Simulation summary

Q: What does DD-r²SCANH give for RbLiBr2 [Immm] (+1.5% uniaxial strain along [100])?
A: The calculated smallest direct gap is 7.277 eV.

Q: What does DD-PBE0 give for orthorhombic ordered Hg0.25Cd0.25Zn0.5Se [No. 25]?
A: The calculated smallest direct gap is 1.101 eV.

Task: estimate the DFT (LDA) result for AuAlS2 [Pccm].
Answer: calculated smallest direct gap 1.614 eV

Q: What does TPSSh give for AgPF6 [Fm-3m]?
A: The calculated smallest direct gap is 4.467 eV.

Task: estimate the hybrid DFT (HSE06) result for monoclinic MgBeSe2 [No. 8].
Answer: calculated smallest direct gap 3.877 eV and hole mass (harmonic mean over directions) 0.482 m_e

Task: estimate the hybrid DFT (HSE06) result for tetragonal Rb2AsBr5 [No. 107].
Answer: calculated smallest direct gap 3.635 eV

Task: estimate the hybrid DFT (HSE06) result for rhombohedral In7PAs6 [No. 160] (+2% [11-20] uniaxial strain).
Answer: calculated smallest direct gap 0.361 eV, energy relative to the unstrained cell 2.828 meV/atom and uniaxial stress, positive in tension 1.619 GPa

Task: estimate the GW (G₀W₀@HSE06) result for rhombohedral TeO3 (tellurium trioxide) [No. 167] (-0.8% [0001] uniaxial strain).
Answer: calculated smallest direct gap 4.000 eV